Relaxed structures from a DFT study of the fcc Cu(111) / 28.6 O atoms per nm² / fcc Cu(111) junction

They can include metastable forms and reference structures, such as a clean host or a free molecule. Learned potentials proposed many of the starting structures, and made any amorphous part.

One of the parted halves (Cu77O14), relaxed in r2SCAN with the first 24 atoms held:
91
Lattice="8.7589 0 0 -4.3794 7.5854 0 0 0 37" pbc="T T F"
Cu 2.751 0.009 28.291
Cu 7.131 0.009 28.291
Cu 0.562 1.274 28.291
Cu 4.941 1.274 28.291
Cu 2.751 2.538 28.291
Cu 7.131 2.538 28.291
Cu 0.562 3.802 28.291
Cu 4.941 3.802 28.291
Cu -1.628 5.066 28.291
Cu 2.751 5.066 28.291
Cu 0.562 6.33 28.291
Cu 4.941 6.33 28.291
Cu 4.211 0.009 30.355
Cu 8.59 0.009 30.355
Cu 2.021 1.274 30.355
Cu 6.401 1.274 30.355
Cu -0.168 2.538 30.355
Cu 4.211 2.538 30.355
Cu 2.021 3.802 30.355
Cu 6.401 3.802 30.355
Cu -0.168 5.066 30.355
Cu 4.211 5.066 30.355
Cu -2.358 6.33 30.355
Cu 2.021 6.33 30.355
O -2.168 3.842 14.864
O -0.525 1.198 15.269
Cu -1.742 5.465 15.536
Cu -0.713 3.14 15.747
Cu 5.083 4.116 15.916
Cu 0.85 0.271 15.964
Cu 6.713 1.065 16.199
O -1.999 6.978 16.566
O 3.617 4.818 16.747
O 0.696 3.043 16.938
O 5.111 1.262 17.04
Cu 2.727 0.701 17.807
Cu -2.23 5.669 17.943
Cu 3.868 6.199 17.9
Cu 0.097 1.662 17.98
Cu 5.799 2.677 18.007
Cu 3.202 3.579 17.99
Cu 0.688 4.44 18.052
Cu 0.854 7.418 18.123
O 8.4 0.148 18.963
O 2.787 2.095 19.028
O -2.374 4.139 19.014
O 0.915 5.901 19.145
Cu 4.744 4.532 19.949
Cu 4.265 1.718 20.049
Cu 7.062 0.616 20.121
Cu 2.479 5.248 20.077
Cu 1.476 2.647 20.217
Cu -0.529 6.254 20.223
Cu -3.454 7.186 20.178
Cu -1.131 3.615 20.261
O 5.652 1.216 21.125
O -2.016 6.649 21.216
O 0.176 3.098 21.444
Cu 3.508 3.944 21.922
Cu 2.703 0.682 22.035
Cu 3.502 6.415 22.023
Cu -0.153 1.274 22.116
Cu 5.877 2.831 22.112
Cu 1.037 4.759 22.093
Cu -2.989 5.217 22.147
Cu 1.074 7.169 22.119
O 2.841 2.35 22.849
Cu 6.47 1.233 24.065
Cu 4.34 2.518 24.15
Cu 4.255 5.068 24.123
Cu 2.034 6.26 24.111
Cu 4.228 -0.001 24.211
Cu -0.209 2.581 24.216
Cu 2.014 3.8 24.187
Cu 6.436 3.864 24.195
Cu -0.174 5.109 24.182
Cu -2.33 6.368 24.225
Cu 4.21 7.557 24.154
Cu 1.926 1.252 24.275
Cu 5.7 0.01 26.211
Cu 3.496 1.281 26.237
Cu 7.87 1.264 26.228
Cu 5.692 2.522 26.201
Cu -0.89 3.821 26.247
Cu 3.502 3.797 26.216
Cu 1.309 5.061 26.23
Cu 3.48 6.309 26.211
Cu 1.285 0.011 26.259
Cu 1.286 2.553 26.262
Cu 5.67 5.069 26.253
Cu -0.893 6.34 26.258

One of the parted halves (Cu80O16), relaxed in r2SCAN with the first 24 atoms held:
96
Lattice="8.7589 0 0 -4.3794 7.5854 0 0 0 37" pbc="T T F"
Cu 2.92 0 6.5
Cu 7.299 0 6.5
Cu 0.73 1.264 6.5
Cu 5.109 1.264 6.5
Cu -1.46 2.528 6.5
Cu 2.92 2.528 6.5
Cu 0.73 3.793 6.5
Cu 5.109 3.793 6.5
Cu -1.46 5.057 6.5
Cu 2.92 5.057 6.5
Cu -3.65 6.321 6.5
Cu 0.73 6.321 6.5
Cu 1.46 0 8.564
Cu 5.839 0 8.564
Cu -0.73 1.264 8.564
Cu 3.65 1.264 8.564
Cu 1.46 2.528 8.564
Cu 5.839 2.528 8.564
Cu -0.73 3.793 8.564
Cu 3.65 3.793 8.564
Cu -2.92 5.057 8.564
Cu 1.46 5.057 8.564
Cu -0.73 6.321 8.564
Cu 3.65 6.321 8.564
Cu -0.003 0.012 10.604
Cu 2.191 1.273 10.618
Cu 6.579 1.256 10.634
Cu 0.01 2.54 10.598
Cu 4.403 2.516 10.638
Cu -2.189 3.803 10.602
Cu 2.205 3.78 10.629
Cu 4.387 5.047 10.625
Cu 0.003 5.066 10.623
Cu -2.18 6.33 10.592
Cu 2.214 6.31 10.644
Cu 0.019 7.574 10.629
Cu 2.916 0.013 12.641
Cu -1.443 2.581 12.632
Cu -3.639 6.366 12.617
Cu 5.161 1.193 12.73
Cu 0.707 1.309 12.664
Cu 2.973 2.491 12.709
Cu 0.727 3.811 12.658
Cu 5.149 3.772 12.695
Cu 2.972 4.973 12.725
Cu -1.484 5.106 12.668
Cu 0.784 6.29 12.712
Cu 2.955 7.56 12.717
Cu 1.373 0.017 14.663
Cu 7.102 1.535 14.721
Cu 4.591 2.315 14.738
Cu 1.976 3.605 14.729
Cu -0.841 3.856 14.687
Cu 4.974 5.3 14.701
Cu -0.216 7.462 14.707
Cu 2.407 5.992 14.773
O 1.421 1.834 15.41
O -0.565 5.66 15.445
O 2.725 7.545 15.845
O 4.907 3.822 15.908
Cu 2.836 1.456 16.498
Cu 0.127 2.273 16.634
Cu 0.729 5.095 16.624
Cu -1.925 6.114 16.596
Cu 5.653 0.577 16.75
Cu 4.149 6.986 16.842
Cu 6.331 3.203 16.878
Cu 3.414 4.249 16.874
O 4.211 1.206 17.689
O 1.953 4.605 17.925
O -3.2 6.461 17.895
O -1.092 2.591 17.989
Cu -0.289 7.25 18.666
Cu -0.755 4.215 18.835
Cu 4.403 2.447 19.039
Cu 1.746 3.097 19.031
Cu 5.036 5.061 19.025
Cu 1.356 0.295 19.116
Cu 2.374 5.992 19.123
Cu 7.489 1.144 19.175
O -0.205 5.754 19.653
O 1.565 1.729 20.255
O 4.569 3.758 20.288
O 2.831 7.309 20.322
Cu -1.665 6.114 20.752
Cu 3.127 0.995 20.954
O 7.207 2.51 20.984
Cu 2.928 4.233 21.012
Cu 4.326 6.538 21.058
Cu 0.081 3.27 21.342
Cu 5.938 1.261 21.368
Cu 6.242 4.016 21.434
Cu 0.724 6.122 21.756
O 4.52 0.262 21.867
O 1.377 4.432 21.909
O -3.031 5.759 21.908

One of the parted halves (Cu48O3), relaxed in r2SCAN with the first 24 atoms held:
51
Lattice="8.7589 0 0 -4.3794 7.5854 0 0 0 37" pbc="T T F"
Cu 2.751 0.009 28.291
Cu 7.131 0.009 28.291
Cu 0.562 1.274 28.291
Cu 4.941 1.274 28.291
Cu 2.751 2.538 28.291
Cu 7.131 2.538 28.291
Cu 0.562 3.802 28.291
Cu 4.941 3.802 28.291
Cu -1.628 5.066 28.291
Cu 2.751 5.066 28.291
Cu 0.562 6.33 28.291
Cu 4.941 6.33 28.291
Cu 4.211 0.009 30.355
Cu 8.59 0.009 30.355
Cu 2.021 1.274 30.355
Cu 6.401 1.274 30.355
Cu -0.168 2.538 30.355
Cu 4.211 2.538 30.355
Cu 2.021 3.802 30.355
Cu 6.401 3.802 30.355
Cu -0.168 5.066 30.355
Cu 4.211 5.066 30.355
Cu -2.358 6.33 30.355
Cu 2.021 6.33 30.355
O 5.683 2.549 23.039
O 0.559 3.806 23.066
O 4.96 6.328 23.071
Cu 8.57 0.049 24.146
Cu 6.412 1.222 24.13
Cu -0.171 2.476 24.142
Cu 4.169 2.514 24.126
Cu 2.075 3.799 24.142
Cu 4.168 5.028 24.141
Cu -0.174 5.14 24.138
Cu -2.278 6.358 24.14
Cu 6.431 3.844 24.165
Cu 4.224 0.016 24.258
Cu 2.046 1.274 24.284
Cu 2.021 6.345 24.28
Cu 7.868 1.264 26.19
Cu -0.9 3.808 26.231
Cu 3.475 3.798 26.188
Cu 5.685 5.064 26.229
Cu -0.898 6.32 26.214
Cu 1.291 0.005 26.259
Cu 5.692 0.019 26.262
Cu 3.488 1.289 26.263
Cu 1.276 2.54 26.253
Cu 5.68 2.544 26.255
Cu 1.296 5.058 26.256
Cu 3.499 6.313 26.253

One of the parted halves (Cu78O15), relaxed in r2SCAN with the first 24 atoms held:
93
Lattice="8.7589 0 0 -4.3794 7.5854 0 0 0 37" pbc="T T F"
Cu 2.92 0 6.5
Cu 7.299 0 6.5
Cu 0.73 1.264 6.5
Cu 5.109 1.264 6.5
Cu -1.46 2.528 6.5
Cu 2.92 2.528 6.5
Cu 0.73 3.793 6.5
Cu 5.109 3.793 6.5
Cu -1.46 5.057 6.5
Cu 2.92 5.057 6.5
Cu -3.65 6.321 6.5
Cu 0.73 6.321 6.5
Cu 1.46 0 8.564
Cu 5.839 0 8.564
Cu -0.73 1.264 8.564
Cu 3.65 1.264 8.564
Cu 1.46 2.528 8.564
Cu 5.839 2.528 8.564
Cu -0.73 3.793 8.564
Cu 3.65 3.793 8.564
Cu -2.92 5.057 8.564
Cu 1.46 5.057 8.564
Cu -0.73 6.321 8.564
Cu 3.65 6.321 8.564
Cu 0.005 0.019 10.59
Cu 2.202 1.275 10.636
Cu 6.582 1.261 10.635
Cu 0.013 2.541 10.607
Cu 4.393 2.525 10.636
Cu -2.176 3.796 10.593
Cu 0.006 5.057 10.631
Cu 4.373 5.069 10.606
Cu -2.176 6.322 10.596
Cu 2.203 6.311 10.637
Cu 0.021 7.575 10.63
Cu 2.213 3.769 10.658
Cu 5.15 3.871 12.601
Cu -3.638 6.392 12.625
Cu -1.48 7.55 12.635
Cu 5.206 1.217 12.664
Cu 0.706 1.305 12.666
Cu -1.445 2.579 12.671
Cu 0.743 3.803 12.691
Cu 2.963 4.985 12.735
Cu -1.465 5.083 12.689
Cu 0.765 6.281 12.72
Cu 2.95 7.534 12.686
Cu 2.96 2.503 12.779
O 4.087 1.531 14.23
Cu 1.333 0.064 14.714
Cu 7.806 1.365 14.687
Cu 5.718 2.66 14.659
Cu 4.863 5.32 14.685
Cu 1.914 3.593 14.814
Cu -0.782 3.831 14.755
Cu 2.324 5.969 14.777
Cu -0.378 7.371 14.843
O -0.62 5.654 15.544
O 1.525 1.824 15.602
O 2.673 7.546 15.799
O 5.047 3.938 15.981
Cu 0.728 5.132 16.683
Cu -1.973 6.151 16.702
Cu 5.776 0.741 16.826
Cu 2.924 1.625 16.778
Cu 0.252 2.3 16.837
Cu 4.071 6.98 16.839
Cu 3.478 4.286 16.85
Cu 6.417 3.369 17.066
O 4.458 1.554 17.821
O 2.023 4.683 17.919
O -3.297 6.516 17.946
O -0.975 2.732 18.153
Cu 4.067 0.014 18.745
Cu -0.821 4.436 18.897
Cu 1.33 0.457 18.951
Cu 1.91 3.189 19.001
Cu 2.527 6.041 19.052
Cu 7.537 1.189 19.168
Cu 4.818 2.761 19.196
Cu 5.36 5.188 19.258
O -0.832 6.124 19.598
O 1.612 1.793 20.184
O 3.055 7.297 20.221
O 5.274 3.918 20.636
Cu 5.865 0.03 21.08
Cu 3.061 1.076 21.053
Cu -0.051 5.474 21.135
Cu 0.627 2.919 21.252
Cu -1.825 3.887 21.462
Cu 4.991 2.343 21.599
O 4.491 0.644 22.097
O -0.229 4.068 22.336

One of the parted halves (Cu50O4), relaxed in r2SCAN with the first 24 atoms held:
54
Lattice="8.7589 0 0 -4.3794 7.5854 0 0 0 37" pbc="T T F"
Cu 2.751 0.009 28.291
Cu 7.131 0.009 28.291
Cu 0.562 1.274 28.291
Cu 4.941 1.274 28.291
Cu 2.751 2.538 28.291
Cu 7.131 2.538 28.291
Cu 0.562 3.802 28.291
Cu 4.941 3.802 28.291
Cu -1.628 5.066 28.291
Cu 2.751 5.066 28.291
Cu 0.562 6.33 28.291
Cu 4.941 6.33 28.291
Cu 4.211 0.009 30.355
Cu 8.59 0.009 30.355
Cu 2.021 1.274 30.355
Cu 6.401 1.274 30.355
Cu -0.168 2.538 30.355
Cu 4.211 2.538 30.355
Cu 2.021 3.802 30.355
Cu 6.401 3.802 30.355
Cu -0.168 5.066 30.355
Cu 4.211 5.066 30.355
Cu -2.358 6.33 30.355
Cu 2.021 6.33 30.355
O 0.119 0.61 21.406
Cu 7.238 0.277 22.113
Cu -3.604 6.679 22.148
Cu 0.372 2.064 22.485
O 5.724 5.109 22.884
O 1.254 7.566 22.888
O 0.57 3.762 23.032
Cu 4.19 5.068 24.132
Cu 4.188 0.01 24.155
Cu 8.614 0.099 24.231
Cu 2.041 1.26 24.221
Cu 6.388 1.336 24.212
Cu 2.068 3.751 24.15
Cu 6.379 3.778 24.167
Cu -0.18 5.011 24.189
Cu 2.06 6.315 24.169
Cu -2.294 6.352 24.236
Cu 4.194 2.536 24.266
Cu 3.481 1.263 26.244
Cu 7.872 1.298 26.232
Cu 1.283 2.533 26.246
Cu 5.706 2.544 26.236
Cu -0.897 3.791 26.226
Cu 3.465 3.82 26.216
Cu 1.299 5.062 26.226
Cu -0.875 6.325 26.219
Cu 3.488 6.334 26.216
Cu 1.288 0.011 26.258
Cu 5.686 0.009 26.259
Cu 5.678 5.061 26.263

One of the parted halves (Cu48O3), relaxed in r2SCAN with the first 24 atoms held:
51
Lattice="8.7589 0 0 -4.3794 7.5854 0 0 0 37" pbc="T T F"
Cu 2.92 0 6.5
Cu 7.299 0 6.5
Cu 0.73 1.264 6.5
Cu 5.109 1.264 6.5
Cu -1.46 2.528 6.5
Cu 2.92 2.528 6.5
Cu 0.73 3.793 6.5
Cu 5.109 3.793 6.5
Cu -1.46 5.057 6.5
Cu 2.92 5.057 6.5
Cu -3.65 6.321 6.5
Cu 0.73 6.321 6.5
Cu 1.46 0 8.564
Cu 5.839 0 8.564
Cu -0.73 1.264 8.564
Cu 3.65 1.264 8.564
Cu 1.46 2.528 8.564
Cu 5.839 2.528 8.564
Cu -0.73 3.793 8.564
Cu 3.65 3.793 8.564
Cu -2.92 5.057 8.564
Cu 1.46 5.057 8.564
Cu -0.73 6.321 8.564
Cu 3.65 6.321 8.564
Cu 4.382 0.007 10.597
Cu 2.202 1.265 10.595
Cu 0.002 2.535 10.597
Cu 4.381 2.522 10.598
Cu -2.177 3.793 10.595
Cu 0.002 5.05 10.597
Cu 4.382 5.064 10.598
Cu 2.202 6.321 10.595
Cu 4.382 7.579 10.598
Cu 6.573 1.264 10.677
Cu 2.194 3.793 10.677
Cu -2.185 6.322 10.677
Cu 0.739 1.265 12.558
Cu 5.118 3.793 12.557
Cu 0.739 6.322 12.557
Cu 7.278 0.048 12.726
Cu 5.17 1.265 12.728
Cu 7.278 2.482 12.726
Cu 2.899 2.576 12.726
Cu 0.79 3.793 12.728
Cu 2.899 5.01 12.727
Cu -1.481 5.105 12.726
Cu -3.589 6.322 12.728
Cu -1.481 7.539 12.727
O 3.654 1.265 13.801
O -0.726 3.793 13.801
O 3.654 6.321 13.801

One of the parted halves (Cu80O16), relaxed in r2SCAN with the first 24 atoms held:
96
Lattice="8.7589 0 0 -4.3794 7.5854 0 0 0 37" pbc="T T F"
Cu 2.751 0.009 28.291
Cu 7.131 0.009 28.291
Cu 0.562 1.274 28.291
Cu 4.941 1.274 28.291
Cu 2.751 2.538 28.291
Cu 7.131 2.538 28.291
Cu 0.562 3.802 28.291
Cu 4.941 3.802 28.291
Cu -1.628 5.066 28.291
Cu 2.751 5.066 28.291
Cu 0.562 6.33 28.291
Cu 4.941 6.33 28.291
Cu 4.211 0.009 30.355
Cu 8.59 0.009 30.355
Cu 2.021 1.274 30.355
Cu 6.401 1.274 30.355
Cu -0.168 2.538 30.355
Cu 4.211 2.538 30.355
Cu 2.021 3.802 30.355
Cu 6.401 3.802 30.355
Cu -0.168 5.066 30.355
Cu 4.211 5.066 30.355
Cu -2.358 6.33 30.355
Cu 2.021 6.33 30.355
O 8.087 0.968 15.009
O 2.582 3.238 15.037
O -1.948 4.27 15.305
Cu 6.623 0.007 15.468
Cu -1.183 2.635 15.51
Cu 1.927 4.89 15.559
Cu -0.621 5.437 15.736
Cu 0.72 0.262 15.915
Cu 3.945 2.395 15.88
O 0.926 6.405 15.87
Cu 5.201 4.665 16.03
Cu 1.185 2.69 16.149
O 5.381 1.529 16.637
O -2.123 7.064 16.582
O 3.603 5.284 16.741
Cu 5.175 0.03 17.723
Cu 2.506 0.936 17.652
Cu 0.412 4.418 17.825
Cu -0.352 2.139 17.872
Cu 5.825 2.833 17.855
Cu 3.115 3.92 17.906
Cu -2.352 5.815 17.931
Cu 3.764 6.639 17.957
O 2.716 2.349 18.834
O 0.72 6.091 18.805
O 8.382 0.569 18.99
O 6.049 4.304 18.983
Cu 6.815 0.975 19.857
Cu 4.091 1.859 19.913
Cu 1.376 3.023 19.881
Cu 2.215 5.596 19.897
Cu -1.252 3.834 19.979
Cu 4.509 4.914 19.971
Cu -0.617 6.456 20.001
Cu -3.437 7.397 20.047
O 5.431 1.343 21.006
O 0.16 3.569 21.134
O -2.077 6.717 21.101
Cu 3.443 3.898 21.844
Cu -0.417 2.021 21.915
Cu 3.449 6.262 21.866
Cu 2.704 0.678 22.016
Cu 5.788 2.895 22.061
Cu 1.138 4.967 22.092
Cu -2.955 5.291 22.129
Cu 1.017 7.329 22.07
O 7.701 0.463 22.579
O 2.776 2.355 22.805
Cu 6.441 1.274 24.082
Cu 4.316 2.521 24.122
Cu 4.256 5.051 24.082
Cu 1.989 6.253 24.114
Cu 2.011 3.809 24.168
Cu 6.442 3.865 24.156
Cu -0.18 5.103 24.165
Cu -2.313 6.361 24.238
Cu -0.157 7.579 24.199
Cu 4.278 7.559 24.193
Cu 1.987 1.268 24.301
Cu -0.17 2.615 24.293
Cu 5.703 0.008 26.206
Cu 3.513 1.279 26.249
Cu 7.867 1.263 26.237
Cu 5.694 2.524 26.18
Cu 3.503 3.795 26.205
Cu 1.31 5.058 26.23
Cu 5.665 5.065 26.243
Cu 3.483 6.303 26.194
Cu 1.285 0.012 26.251
Cu 1.298 2.553 26.277
Cu -0.903 3.833 26.257
Cu -0.885 6.34 26.264
